Relaxed structures from a DFT study of these cases:
- an O vacancy with added NH near the interface of amorphous SiO2 on amorphous InGaZnO4
- an O vacancy near the interface of amorphous SiO2 on amorphous InGaZnO4

They can include metastable forms and reference structures, such as a clean host or a free molecule. Learned potentials proposed many of the starting structures, and made any amorphous part.

A periodic cell (Ga20HIn20NO149Si35Zn20, charge +2), relaxed in r2SCAN:
246
Lattice="11 0 0 0 11 0 0 0 26.3236" pbc="T T T"
O 9.796 0.54 0.065
O 6.372 4.468 0.076
O 7.627 10.07 0.051
O 6.865 1.84 0.376
O 1.468 7.58 0.529
O 4.48 2.457 0.613
Zn 0.287 5.905 0.631
Ga 6.239 0.161 0.742
Zn 8.803 2.175 0.663
N 3.014 2.79 0.741
O 2.173 10.709 0.757
O 9.336 6.009 1.018
In 5.401 6.068 1.038
O 6.677 7.647 1.087
O 9.896 9.133 1.226
In 8.616 7.599 2.005
Ga 0.925 8.676 2.034
In 2.157 1.2 2.201
O 8.973 3.184 2.235
O 0.895 4.755 2.157
Zn 2.755 4.124 2.315
O 6.067 10.729 2.477
O 4.329 5.345 2.604
O 2.726 8.483 2.849
Zn 4.644 9.375 2.799
Ga 10.623 3.583 2.893
O 0.402 1.935 3.081
O 5.974 2.821 3.143
O 10.854 7.449 3.082
O 0.738 10.211 3.146
O 3.547 10.979 3.349
Zn 7.825 2.472 3.583
O 3.08 2.65 3.6
Ga 5.568 4.489 3.797
Zn 3.607 7.017 3.846
O 8.124 8.549 3.757
O 7.015 5.633 3.909
Zn 7.393 10.294 3.925
In 5.07 1.216 4.089
Zn 0.64 5.908 4.073
Ga 2.248 9.919 4.182
O 8.574 0.798 4.266
O 5.123 8.151 4.274
O 10.317 4.448 4.538
In 10.679 0.623 4.616
O 2.437 5.833 4.698
In 9.939 8.239 4.841
Zn 6.824 7.375 4.963
Ga 2.603 2.224 5.328
O 6.106 10.822 5.284
O 1.778 0.573 5.388
In 8.356 4.915 5.449
O 7.295 3.101 5.542
O 4.802 4.587 5.46
O 2.677 8.999 5.688
O 10.67 9.858 5.786
O 8.642 6.929 5.865
O 4.318 1.91 5.977
O 0.247 6.966 6.02
Zn 5.004 9.272 6.024
Ga 3.161 5.008 6.246
O 10.175 1.834 6.306
In 8.016 1.267 6.432
O 1.882 3.573 6.382
Zn 10.887 3.635 6.419
Ga 1.837 7.642 6.616
Ga 5.618 3.496 6.782
O 6.249 7.921 6.945
O 9.483 4.758 7.294
O 3.005 6.446 7.346
In 2.016 10.527 7.288
O 8.209 10.464 7.41
Ga 10.024 6.604 7.477
O 6.18 1.812 7.635
O 6.673 4.898 7.598
O 4.225 10.134 7.604
Ga 4.549 0.941 7.743
Zn 10.075 9.844 7.67
O 4.044 3.967 7.924
Ga 7.549 8.82 7.908
O 2.768 1.315 8.161
O 9.262 8.114 8.244
O 1.548 8.65 8.192
Zn 10.404 1.673 8.427
Zn 5.71 6.584 8.391
O 0.348 0.012 8.495
O 8.537 2.223 8.452
Ga 2.423 3.083 8.463
Ga 7.978 4.021 8.637
O 0.41 6.147 8.716
O 0.573 3.266 8.776
Ga 6.828 1.468 9.442
In 2.304 6.962 9.406
O 4.359 7.616 9.454
O 6.872 9.088 9.608
O 5.038 0.703 9.697
Ga 10.786 4.707 9.661
In 4.781 9.587 9.809
O 6.648 3.302 9.922
Zn 4.859 4.104 9.9
O 8.954 4.958 9.908
Zn 0.918 9.677 10.043
O 3.148 3.042 10.251
O 6.264 6.073 10.409
O 3.465 5.562 10.58
O 2.842 10.129 10.735
O 7.675 0.692 10.858
O 10.298 10.367 10.856
In 3.119 1.137 10.997
In 8.363 9.63 10.967
O 1.381 8.009 11.068
Ga 7.921 5.852 11.225
O 0.53 5.008 11.319
Ga 4.77 6.718 11.326
O 9.749 2.546 11.401
Zn 2.344 4.264 11.531
O 8.939 7.323 11.662
Ga 10.555 0.93 11.845
In 7.729 2.632 11.864
O 1.254 1.641 11.956
O 4.776 8.513 11.99
O 5.676 2.518 12.321
In 0.139 6.932 12.359
Zn 10.546 3.871 12.601
O 7.6 4.643 12.577
In 2.693 8.944 12.723
O 7.588 9.487 12.887
O 3.574 1.118 13.062
O 4.559 5.728 13.062
O 9.903 0.079 13.414
O 2.184 6.883 13.369
Si 5.087 1.541 13.517
O 2.439 4.18 13.454
Ga 5.755 9.2 13.51
O 5.913 0.142 13.616
O 10.229 5.527 13.646
Zn 8.508 7.885 13.576
O 10.403 8.416 13.686
O 1.359 10.197 13.709
Zn 7.888 0.19 13.87
In 5.944 4.224 13.895
Si 3.102 5.635 13.883
In 1.877 2.052 14
O 8.192 2.109 14.018
O 10.831 2.713 14.12
Si 10.834 9.915 14.128
O 6.59 7.719 14.359
O 4.062 9.218 14.456
O 5.087 2.533 14.765
Si 9.448 2.579 14.966
Si 9.736 5.475 15.188
O 8.625 6.673 15.385
O 9.053 4.053 15.518
O 6.346 5.282 15.54
O 3.396 5.658 15.47
Si 6.966 6.726 15.6
O 10.404 10.063 15.701
O 2.036 2.027 15.985
Si 4.032 9.69 16.027
O 9.726 1.59 16.21
O 10.995 5.689 16.159
O 5.379 10.566 16.217
O 7.9 10.802 16.322
O 2.731 10.533 16.443
Si 9.506 0.043 16.613
O 4.383 3.738 17.024
Si 3.561 5.104 16.989
O 6.613 7.412 17.014
O 4.176 8.447 17.031
Si 2.443 0.994 17.124
Si 6.519 0.185 17.151
O 6.301 1.776 17.324
O 2.066 4.889 17.605
Si 0.571 5.507 17.643
Si 5.211 7.5 17.827
Si 4.955 2.517 17.88
O 4.401 6.115 17.945
O 3.777 1.411 17.97
O 1.263 0.858 18.23
O 9.85 10.804 18.162
O 0.636 7.009 18.258
O 10.573 4.598 18.56
O 6.548 10.514 18.625
Si 10.894 0.689 19.041
O 10.127 2.087 19.323
O 5.687 8.097 19.268
O 5.373 3.086 19.352
O 2.659 8.245 19.52
Si 1.293 7.385 19.666
Si 10.365 3.595 19.809
Si 5.915 9.621 19.802
O 4.423 10.084 20.272
O 1.668 6.012 20.423
O 0.183 10.955 20.448
O 0.274 8.293 20.542
O 3.162 3.768 20.597
Si 4.766 3.832 20.626
O 0.668 3.587 20.748
O 5.127 5.414 20.723
O 9.159 4.06 20.828
Si 3.389 8.957 20.785
Si 1.868 4.571 21.09
O 6.817 9.726 21.14
Si 0.641 9.68 21.306
O 4.127 7.793 21.663
O 2.228 9.683 21.651
Si 5.034 6.488 21.919
O 5.274 3.105 21.978
O 6.569 6.881 22.217
Si 8.937 3.855 22.41
O 7.783 2.78 22.718
O 1.926 4.867 22.686
O 10.867 9.704 22.718
Si 6.785 10.271 22.671
O 6.113 0.741 22.782
O 8.947 7.857 22.869
Si 6.25 2.326 22.968
O 8.354 10.443 23.099
O 10.309 3.434 23.186
O 8.464 5.254 23.172
O 4.419 5.734 23.249
Si 7.813 6.766 23.191
Si 9.468 9.313 23.362
O 6.055 9.252 23.676
Si 2.986 5.244 23.82
O 5.806 2.732 24.491
O 3.172 3.848 24.668
O 2.396 6.459 24.73
Si 10.637 3.65 24.757
O 7.377 6.852 24.782
O 2.978 1.05 24.974
O 9.732 9.244 24.968
O 2.766 9.202 25.09
O 10.828 5.181 25.204
O 0.848 2.655 25.288
Si 2.488 2.565 25.399
O 9.194 3.287 25.492
In 6.104 8.534 25.537
In 8.434 5.256 25.688
Si 2.69 7.696 25.731
Si 3.169 10.628 25.812
H 10.666 0.739 26.011
Si 5.817 2.952 26.074
O 4.789 10.399 26.197
O 4.244 7.431 26.26
Si 9.262 9.952 26.319

A periodic cell (Ga20HIn20NO149Si35Zn20, charge +2), relaxed in r2SCAN:
246
Lattice="11 0 0 0 11 0 0 0 26.3236" pbc="T T T"
O 6.355 4.424 0.074
O 7.667 9.951 0.142
Si 9.355 10.03 0.067
O 9.859 0.504 0.301
O 6.871 1.809 0.409
Zn 8.928 2.051 0.643
O 4.472 2.431 0.602
N 3.038 2.665 0.566
Zn 0.312 5.884 0.586
O 1.484 7.548 0.552
Ga 6.314 0.101 0.731
O 2.338 10.729 0.784
H 2.902 3.636 0.851
In 5.385 6.018 1.034
O 9.377 5.971 1.042
O 6.691 7.562 1.103
O 9.985 9.03 1.218
In 8.623 7.588 1.971
Ga 0.826 8.681 2.01
O 0.912 4.713 2.113
In 2.062 1.189 2.196
O 8.943 3.224 2.167
O 6 10.722 2.475
O 4.329 5.371 2.651
Ga 10.575 3.625 2.843
Zn 4.545 9.402 2.76
O 2.668 8.493 2.87
O 0.386 1.996 3.137
O 5.948 2.826 3.135
Zn 2.588 4.43 3.064
O 10.827 7.464 3.147
O 0.715 10.26 3.117
O 3.494 0.006 3.402
Zn 7.812 2.47 3.49
O 3.033 2.642 3.586
O 8.078 8.538 3.734
Ga 5.576 4.491 3.804
O 7.002 5.642 3.937
Zn 3.568 7.077 3.9
Zn 7.362 10.292 3.867
In 5.065 1.208 4.073
O 8.535 0.809 4.218
Zn 0.508 5.971 4.207
Ga 2.189 9.922 4.186
O 5.081 8.206 4.3
O 10.275 4.451 4.529
In 10.629 0.64 4.594
O 2.405 5.72 4.606
Zn 6.789 7.384 4.95
In 9.86 8.274 4.856
Ga 2.572 2.181 5.328
O 6.149 10.862 5.3
O 1.713 0.563 5.41
O 7.239 3.103 5.534
O 4.759 4.582 5.453
In 8.323 4.904 5.458
O 2.594 8.991 5.692
O 10.593 9.885 5.791
O 8.618 6.923 5.882
O 4.29 1.893 5.963
O 0.217 6.979 6.029
Zn 5.022 9.306 6.023
O 10.104 1.827 6.297
O 1.841 3.557 6.346
Ga 3.135 4.974 6.286
In 7.94 1.24 6.384
Zn 10.848 3.61 6.406
Ga 1.77 7.683 6.674
Ga 5.599 3.492 6.765
O 6.237 7.928 6.949
O 9.459 4.752 7.294
O 2.947 6.453 7.306
In 1.984 10.537 7.298
Ga 9.976 6.601 7.48
O 8.155 10.495 7.477
O 6.14 1.823 7.634
O 6.637 4.896 7.605
O 4.196 10.13 7.584
Ga 4.526 0.935 7.745
Zn 10.027 9.882 7.684
O 3.988 3.974 7.908
Ga 7.525 8.824 7.927
O 2.75 1.314 8.162
O 9.246 8.128 8.243
O 1.53 8.668 8.242
Zn 10.352 1.675 8.413
O 8.495 2.221 8.445
Zn 5.71 6.585 8.401
O 0.32 0.028 8.501
Ga 2.391 3.071 8.482
Ga 7.944 4.013 8.643
O 0.385 6.154 8.711
O 0.546 3.265 8.764
Ga 6.823 1.453 9.427
In 2.285 6.945 9.422
O 4.334 7.599 9.44
O 6.847 9.051 9.632
O 5.025 0.681 9.689
Ga 10.762 4.708 9.652
In 4.761 9.569 9.814
O 6.621 3.288 9.926
Zn 4.843 4.092 9.912
O 8.931 4.956 9.901
Zn 0.9 9.668 10.058
O 3.136 3.027 10.255
O 6.248 6.062 10.414
O 3.449 5.546 10.582
O 2.828 10.117 10.74
O 7.654 0.674 10.851
O 10.281 10.353 10.863
In 3.11 1.122 11.009
In 8.343 9.62 10.98
O 1.372 7.994 11.08
Ga 7.905 5.838 11.234
O 0.515 4.995 11.309
Ga 4.757 6.699 11.338
O 9.729 2.527 11.398
Zn 2.324 4.246 11.538
O 8.925 7.309 11.667
Ga 10.542 0.916 11.852
In 7.708 2.602 11.868
O 1.242 1.632 11.957
O 4.763 8.496 11.988
O 5.655 2.499 12.323
In 0.129 6.916 12.367
Zn 10.525 3.854 12.591
O 7.586 4.618 12.575
In 2.683 8.928 12.735
O 7.583 9.476 12.906
O 3.559 1.098 13.071
O 4.549 5.705 13.06
O 9.891 0.066 13.421
O 2.177 6.864 13.375
Si 5.073 1.522 13.522
O 2.427 4.163 13.457
Ga 5.749 9.181 13.511
O 5.902 0.126 13.616
O 10.214 5.509 13.638
Zn 8.502 7.87 13.582
O 10.398 8.403 13.691
O 1.349 10.187 13.708
Zn 7.874 0.171 13.915
In 5.936 4.202 13.902
Si 3.095 5.616 13.889
In 1.862 2.036 14.009
O 8.18 2.096 14.025
O 10.818 2.699 14.112
Si 10.825 9.903 14.132
O 6.576 7.687 14.347
O 4.058 9.198 14.456
O 5.077 2.514 14.77
Si 9.44 2.566 14.969
Si 9.733 5.462 15.186
O 8.62 6.659 15.379
O 9.052 4.041 15.521
O 6.348 5.259 15.544
O 3.405 5.636 15.47
Si 6.96 6.706 15.596
O 10.404 10.05 15.707
O 2.024 2.008 15.993
Si 4.033 9.671 16.029
O 0.001 5.684 16.139
O 9.726 1.577 16.21
O 5.384 10.542 16.215
O 7.901 10.793 16.312
O 2.733 10.516 16.435
Si 9.508 0.031 16.621
O 4.379 3.718 17.032
Si 3.564 5.087 16.994
O 6.611 7.4 17.005
O 4.174 8.426 17.029
Si 2.44 0.972 17.128
Si 6.519 0.167 17.154
O 6.296 1.756 17.326
O 2.065 4.886 17.599
Si 0.572 5.51 17.63
Si 5.213 7.484 17.827
Si 4.952 2.497 17.89
O 4.408 6.096 17.947
O 3.774 1.389 17.97
O 1.264 0.818 18.233
O 0.636 7.016 18.232
O 9.844 10.793 18.169
O 10.571 4.598 18.537
O 6.56 10.491 18.622
Si 10.895 0.674 19.05
O 10.143 2.084 19.3
O 5.697 8.078 19.263
O 5.371 3.061 19.361
O 2.663 8.245 19.501
Si 1.287 7.399 19.644
Si 10.366 3.594 19.787
Si 5.929 9.6 19.805
O 4.436 10.068 20.264
O 1.651 6.024 20.401
O 0.269 8.307 20.516
O 0.178 10.959 20.466
O 3.162 3.798 20.576
Si 4.767 3.818 20.633
O 0.668 3.598 20.728
O 5.175 5.388 20.736
O 9.147 4.051 20.785
Si 3.395 8.945 20.773
Si 1.862 4.589 21.072
O 6.833 9.693 21.136
Si 0.639 9.674 21.316
O 4.138 7.773 21.638
O 2.234 9.669 21.64
Si 5.063 6.483 21.915
O 5.222 3.062 21.989
O 6.588 6.888 22.233
Si 8.919 3.848 22.368
O 7.753 2.781 22.66
O 1.925 4.891 22.666
O 10.888 9.677 22.733
Si 6.818 10.243 22.67
O 6.119 0.705 22.753
Si 6.243 2.289 22.945
O 8.963 7.862 22.926
O 10.285 3.407 23.134
O 8.476 5.246 23.128
O 8.382 10.446 23.081
O 4.43 5.736 23.241
Si 7.838 6.753 23.204
Si 9.491 9.326 23.415
O 6.108 9.223 23.687
Si 3.002 5.225 23.797
O 5.824 2.67 24.485
O 3.214 3.783 24.574
Si 10.617 3.598 24.706
O 2.428 6.386 24.785
O 7.396 6.786 24.799
O 3.024 0.96 24.87
O 9.736 9.283 25.01
O 0.885 2.636 25.14
O 2.785 9.155 25.107
Si 2.488 2.463 25.184
O 10.819 5.127 25.184
O 9.186 3.243 25.465
In 6.193 8.498 25.552
In 8.458 5.2 25.724
Si 2.71 7.656 25.761
Si 3.242 10.581 25.789
Si 5.852 2.898 26.061
O 4.865 10.365 26.142
O 4.261 7.412 26.294

A periodic cell (Ga20HIn20NO149Si35Zn20, charge +3, net moment 1 μB), relaxed in r2SCAN:
246
Lattice="11 0 0 0 11 0 0 0 26.3236" pbc="T T T"
O 6.918 4.54 0.015
O 9.779 0.606 0.107
O 7.645 10.051 0.113
O 4.707 10.28 0.141
O 6.717 1.893 0.376
O 4.649 3.762 0.513
O 1.566 7.465 0.549
Zn 8.696 2.276 0.63
Zn 0.446 5.798 0.628
Ga 6.246 0.164 0.73
N 2.255 2.566 0.802
O 2.034 10.382 0.827
In 5.434 5.797 0.937
O 9.537 6.06 0.989
O 6.668 7.502 1.142
O 9.971 9.163 1.172
In 8.662 7.616 1.915
Ga 1.015 8.773 1.902
Zn 2.978 3.937 2.059
In 1.97 1.018 2.26
O 9.102 3.119 2.262
O 1.023 4.762 2.259
O 6.103 10.804 2.503
O 4.324 5.403 2.687
Zn 4.665 9.392 2.709
O 2.752 8.48 2.863
Ga 10.716 3.602 2.955
O 10.97 7.541 3.072
O 6.054 2.856 3.184
O 0.782 10.287 3.176
O 3.547 10.948 3.354
O 0.539 2.045 3.453
O 3.231 2.589 3.541
Zn 7.885 2.476 3.587
O 8.183 8.559 3.706
Ga 5.573 4.514 3.806
Zn 3.7 7.001 3.758
Zn 0.789 5.956 3.917
Zn 7.423 10.299 3.901
In 5.06 1.24 4.038
O 7.035 5.634 3.953
Ga 2.288 9.851 4.193
O 8.606 0.806 4.307
O 5.166 8.236 4.268
O 10.356 4.538 4.565
In 10.692 0.606 4.726
In 9.979 8.194 4.811
O 2.431 6.152 4.941
Zn 6.851 7.413 4.89
Ga 2.596 2.232 5.229
O 6.178 10.912 5.31
In 8.395 4.956 5.432
O 1.816 0.571 5.468
O 4.798 4.601 5.476
O 7.313 3.133 5.628
O 2.721 9.01 5.742
O 10.699 9.815 5.8
O 8.618 6.982 5.908
O 4.311 1.915 5.996
Zn 5.044 9.316 5.991
O 0.208 6.996 6.12
O 1.893 3.568 6.345
Ga 3.186 5.001 6.293
In 7.912 1.215 6.411
O 10.124 1.86 6.383
Zn 10.886 3.673 6.373
Ga 1.917 7.521 6.49
Ga 5.641 3.49 6.758
O 6.231 7.941 6.949
O 9.441 4.762 7.332
In 2.081 10.483 7.289
O 3.044 6.414 7.448
O 8.261 10.458 7.421
Ga 10.019 6.619 7.534
Zn 10.109 9.784 7.649
O 4.295 10.163 7.621
Ga 4.564 0.978 7.715
O 6.186 1.835 7.718
O 6.597 4.882 7.711
O 4.025 3.923 7.917
Ga 7.552 8.824 7.87
O 1.556 8.636 8.196
O 2.8 1.262 8.316
Zn 10.374 1.666 8.367
Ga 2.406 3.062 8.441
Zn 5.661 6.62 8.353
O 9.239 8.115 8.357
O 0.357 0.015 8.488
O 8.515 2.198 8.58
Ga 7.986 4.022 8.626
O 0.567 3.237 8.767
O 0.373 6.129 8.793
In 2.287 6.948 9.393
O 4.348 7.657 9.483
Ga 6.863 1.47 9.557
O 6.878 9.168 9.572
Ga 10.79 4.65 9.706
O 5.101 0.705 9.801
Zn 4.858 4.145 9.8
In 4.797 9.614 9.795
O 6.632 3.308 10.035
O 8.947 4.906 9.964
Zn 0.944 9.615 9.951
O 3.148 3.073 10.25
O 6.294 6.175 10.392
O 3.515 5.58 10.554
O 2.825 10.106 10.724
O 10.297 10.321 10.718
In 3.091 1.128 10.839
In 8.44 9.418 10.875
O 7.764 0.771 11.075
O 1.376 8.027 11.078
Ga 7.933 5.928 11.173
O 0.605 5 11.322
Ga 4.776 6.783 11.285
O 9.876 2.642 11.392
Zn 2.466 4.292 11.564
O 8.987 7.36 11.636
Ga 10.502 0.923 11.658
In 7.864 2.866 11.842
O 1.24 1.489 11.879
O 4.769 8.547 12.026
In 0.181 6.894 12.359
O 5.742 2.631 12.505
O 7.581 4.805 12.594
Zn 10.888 3.809 12.7
In 2.699 8.987 12.719
O 7.548 9.425 12.775
O 3.607 1.081 12.945
O 4.527 5.821 13.059
O 9.895 0.048 13.239
Zn 7.883 0.282 13.3
O 2.167 6.987 13.421
Si 5.066 1.479 13.487
O 2.375 4.291 13.453
O 5.932 0.135 13.626
O 10.259 5.483 13.61
Zn 8.518 7.903 13.599
O 10.42 8.422 13.63
Ga 5.743 9.187 13.551
In 5.933 4.425 13.85
O 1.326 10.274 13.786
In 1.735 1.508 13.949
O 8.219 2.11 13.902
Si 3.066 5.702 13.902
Si 10.76 9.927 14.088
O 10.875 2.579 14.165
O 6.641 7.778 14.444
O 4.042 9.257 14.492
O 5.104 2.607 14.674
Si 9.43 2.523 14.933
Si 9.77 5.436 15.154
O 9.062 4.017 15.443
O 8.67 6.652 15.357
O 3.449 5.7 15.473
O 6.371 5.312 15.565
O 10.252 10.07 15.615
Si 7.026 6.747 15.666
O 2.38 1.892 15.786
O 0.037 5.636 16.105
Si 4.028 9.653 16.098
O 9.59 1.542 16.19
O 5.319 10.608 16.265
Si 9.414 -0.001 16.646
O 2.704 10.429 16.588
O 7.83 10.693 16.553
O 4.394 3.707 16.959
Si 3.599 5.107 16.985
O 4.258 8.381 17.039
Si 2.499 0.979 17.098
O 6.7 7.379 17.104
Si 6.449 0.17 17.266
O 6.274 1.781 17.34
O 2.102 4.917 17.59
Si 0.585 5.484 17.612
Si 4.944 2.533 17.914
Si 5.274 7.46 17.897
O 1.19 1.094 18.027
O 3.768 1.421 18.017
O 4.482 6.057 17.967
O 9.952 10.755 18.136
O 0.57 6.986 18.22
O 10.6 4.523 18.472
O 6.347 10.565 18.76
Si 10.937 0.744 18.967
O 10.05 2.059 19.291
O 5.691 8.078 19.339
O 5.341 3.14 19.36
O 2.575 8.083 19.6
Si 1.113 7.381 19.677
Si 10.353 3.567 19.755
Si 5.795 9.604 19.927
O 0.435 0.043 20.323
O 3.131 4.068 20.427
O 0.114 8.416 20.42
O 4.274 9.949 20.371
O 1.261 6.023 20.53
Si 4.713 3.881 20.633
O 0.677 3.488 20.671
O 9.151 4.126 20.718
O 5.301 5.378 20.846
Si 3.28 8.788 20.885
Si 1.76 4.594 21.066
Si 0.588 9.737 21.244
O 6.666 9.757 21.277
O 2.113 9.504 21.746
O 4.021 7.63 21.759
O 4.996 3.02 21.972
Si 5.014 6.397 22.063
Si 8.85 3.938 22.29
O 6.47 6.965 22.439
O 7.585 2.975 22.526
O 10.713 9.927 22.574
O 1.893 4.77 22.664
O 8.912 7.998 22.783
Si 6.659 10.346 22.801
O 6.024 0.829 22.88
Si 6.12 2.427 22.956
O 10.19 3.406 23.043
O 8.529 5.369 23.073
Si 7.856 6.863 23.203
O 8.233 10.545 23.181
O 4.381 5.535 23.318
Si 9.397 9.452 23.323
Si 2.925 5.038 23.856
O 5.946 9.376 23.865
O 5.801 2.918 24.478
Si 10.568 3.451 24.615
O 2.951 3.61 24.66
O 2.385 6.272 24.776
O 7.598 6.964 24.82
O 9.758 9.37 24.913
O 0.672 2.292 24.99
O 2.83 9.039 25.097
O 2.964 0.87 25.153
O 10.923 4.924 25.21
Si 2.27 2.343 25.405
O 9.131 3.176 25.352
In 8.713 5.315 25.605
In 6.148 8.428 25.619
Si 2.761 7.525 25.727
H 10.486 0.909 25.831
Si 3.119 10.419 25.928
Si 5.955 3.231 26.045
O 4.318 7.26 26.213
Si 9.292 10.013 26.303

A periodic cell (Ga20HIn20NO149Si35Zn20, charge +3, net moment 1 μB), relaxed in r2SCAN:
246
Lattice="11 0 0 0 11 0 0 0 26.3236" pbc="T T T"
O 6.915 4.542 0.001
Si 9.338 10.006 0.088
H 1.077 10.854 0.143
O 7.647 9.962 0.169
O 4.656 10.399 0.21
O 9.92 0.456 0.377
O 6.824 1.864 0.391
O 4.708 3.666 0.548
O 1.526 7.527 0.524
Zn 8.953 2.055 0.566
Zn 0.446 5.804 0.61
O 1.929 10.631 0.574
Ga 6.309 0.157 0.74
N 2.306 2.614 0.778
In 5.375 5.749 0.875
O 9.543 5.995 1.059
O 6.638 7.426 1.153
O 9.965 8.976 1.212
In 8.589 7.513 1.98
Ga 0.806 8.628 2.009
Zn 2.929 3.987 2.081
O 9.092 3.133 2.168
In 1.933 1.133 2.287
O 1.002 4.792 2.284
O 6.09 10.806 2.511
O 4.295 5.406 2.667
Zn 4.637 9.407 2.668
O 2.625 8.483 2.827
Ga 10.651 3.645 2.93
O 0.747 10.324 3.076
O 6.033 2.869 3.202
O 10.867 7.471 3.192
O 3.49 10.956 3.254
Zn 7.868 2.439 3.432
O 0.495 2.101 3.479
O 3.196 2.605 3.534
Zn 3.621 7.013 3.699
Ga 5.554 4.535 3.798
O 8.121 8.528 3.756
Zn 7.378 10.287 3.929
In 5.018 1.237 3.999
O 7.019 5.658 3.972
Zn 0.729 5.914 4.013
Ga 2.229 9.873 4.144
O 5.088 8.239 4.207
O 8.556 0.819 4.277
O 10.285 4.538 4.576
In 10.642 0.612 4.697
O 2.404 6.169 4.943
Zn 6.763 7.415 4.901
In 9.891 8.196 4.901
Ga 2.561 2.253 5.225
O 6.084 10.906 5.291
O 1.799 0.579 5.41
O 4.773 4.625 5.467
In 8.342 4.96 5.476
O 7.256 3.151 5.665
O 2.699 9.029 5.699
O 10.776 9.808 5.766
Zn 4.95 9.316 5.95
O 4.285 1.935 5.965
O 8.571 6.984 6.024
O 0.174 6.989 6.16
O 1.857 3.586 6.33
Ga 3.16 5.015 6.288
In 7.884 1.241 6.393
O 10.085 1.854 6.366
Zn 10.843 3.659 6.37
Ga 1.891 7.547 6.489
Ga 5.611 3.492 6.743
O 6.164 7.939 6.9
O 8.287 10.354 7.122
In 2.029 10.493 7.253
O 9.412 4.751 7.367
O 3.015 6.422 7.445
Ga 4.527 0.97 7.65
Ga 9.983 6.625 7.582
Zn 10.105 9.798 7.623
O 4.257 10.159 7.615
O 6.143 1.815 7.728
O 6.564 4.886 7.724
Ga 7.518 8.829 7.775
O 3.991 3.92 7.899
O 1.549 8.632 8.175
O 2.782 1.262 8.273
Zn 5.641 6.613 8.33
Zn 10.348 1.654 8.358
Ga 2.378 3.049 8.43
O 9.193 8.147 8.429
O 0.341 0.014 8.464
O 8.47 2.16 8.573
Ga 7.957 4.001 8.628
O 0.542 3.232 8.747
O 0.334 6.146 8.84
In 2.286 6.957 9.389
O 4.358 7.655 9.468
O 6.89 9.33 9.459
Ga 6.802 1.483 9.575
Ga 10.781 4.631 9.708
Zn 4.82 4.117 9.769
In 4.788 9.619 9.77
O 5.07 0.708 9.852
O 6.597 3.33 10.035
O 8.937 4.825 9.999
Zn 0.95 9.618 9.951
O 3.114 3.057 10.237
O 6.359 6.281 10.392
O 3.55 5.568 10.536
In 8.507 9.203 10.732
O 2.819 10.098 10.724
O 10.271 10.28 10.71
In 3.099 1.118 10.861
O 7.758 0.86 11.095
O 1.394 7.999 11.082
Ga 7.947 5.888 11.187
O 0.615 4.952 11.323
Ga 4.802 6.78 11.273
O 9.897 2.591 11.411
Zn 2.494 4.294 11.564
O 9.054 7.285 11.623
Ga 10.51 0.856 11.665
O 1.244 1.442 11.9
In 7.873 2.887 11.852
O 4.771 8.541 12.006
In 0.221 6.86 12.374
O 5.733 2.63 12.516
O 7.572 4.8 12.618
O 7.557 9.384 12.622
Zn 10.926 3.765 12.698
In 2.715 8.978 12.713
O 3.624 1.054 12.972
O 4.548 5.824 13.054
Zn 7.914 0.249 13.159
O 9.914 0.024 13.268
O 2.401 4.295 13.449
O 2.186 6.987 13.438
Si 5.093 1.453 13.494
Ga 5.771 9.184 13.504
O 5.978 0.114 13.591
O 10.294 5.439 13.609
Zn 8.535 7.922 13.565
O 10.432 8.396 13.628
O 1.34 10.239 13.808
O 8.236 2.078 13.885
In 5.92 4.404 13.873
Si 3.091 5.704 13.905
In 1.744 1.452 13.975
Si 10.771 9.895 14.108
O 10.892 2.557 14.161
O 6.705 7.821 14.433
O 4.082 9.262 14.477
O 5.139 2.567 14.694
Si 9.437 2.491 14.922
Si 9.79 5.409 15.152
O 8.696 6.631 15.336
O 9.078 3.99 15.435
O 3.481 5.693 15.473
O 6.373 5.345 15.551
O 10.27 10.027 15.637
Si 7.061 6.764 15.65
O 2.347 1.903 15.816
O 0.052 5.625 16.108
Si 4.072 9.664 16.081
O 9.627 1.514 16.178
O 5.353 10.63 16.263
O 2.745 10.44 16.564
O 7.857 10.688 16.579
Si 9.441 10.979 16.658
O 4.421 3.719 16.974
Si 3.63 5.122 16.994
O 4.298 8.392 17.022
Si 2.526 0.974 17.116
O 6.738 7.396 17.089
Si 6.478 0.183 17.278
O 6.307 1.796 17.351
O 2.131 4.95 17.596
Si 0.604 5.494 17.617
Si 4.977 2.546 17.929
Si 5.314 7.477 17.886
O 3.803 1.429 18.014
O 4.521 6.075 17.964
O 1.243 1.044 18.081
O 9.983 10.745 18.147
O 0.564 6.995 18.23
O 10.634 4.518 18.472
O 6.376 10.588 18.777
Si 10.962 0.723 18.996
O 10.095 2.056 19.288
O 5.724 8.098 19.327
O 5.372 3.149 19.376
O 2.571 8.112 19.585
Si 1.118 7.394 19.685
Si 10.396 3.563 19.758
Si 5.813 9.618 19.934
O 4.282 9.974 20.338
O 0.413 0.035 20.374
O 3.183 4.101 20.443
O 1.295 6.033 20.527
O 0.123 8.412 20.457
O 0.726 3.497 20.669
Si 4.763 3.903 20.654
O 9.183 4.11 20.707
O 5.368 5.396 20.857
Si 3.294 8.814 20.863
Si 1.8 4.611 21.071
Si 0.593 9.729 21.293
O 6.656 9.737 21.305
O 4.072 7.665 21.713
O 2.137 9.511 21.752
O 5.043 3.046 21.997
Si 5.074 6.448 22.047
Si 8.882 3.923 22.281
O 6.523 7.021 22.447
O 7.632 2.941 22.522
O 10.751 9.908 22.645
O 1.939 4.796 22.669
O 8.977 7.98 22.835
Si 6.671 10.331 22.828
O 6.045 0.82 22.864
Si 6.164 2.415 22.965
O 10.232 3.425 23.03
O 8.534 5.349 23.041
Si 7.908 6.845 23.209
O 8.243 10.5 23.216
O 4.426 5.626 23.315
Si 9.433 9.437 23.405
Si 2.965 5.147 23.844
O 5.92 9.415 23.929
O 5.861 2.874 24.498
Si 10.625 3.468 24.599
O 3.068 3.77 24.712
O 2.387 6.399 24.717
O 7.639 6.915 24.829
O 0.818 2.406 24.905
O 3.091 1.004 25.02
O 9.757 9.346 24.993
O 2.855 9.127 25.08
O 10.932 4.966 25.197
Si 2.375 2.466 25.368
O 9.209 3.159 25.362
In 6.253 8.379 25.62
In 8.738 5.258 25.657
Si 2.751 7.608 25.725
Si 3.22 10.557 25.765
Si 6.032 3.176 26.068
O 4.296 7.315 26.238
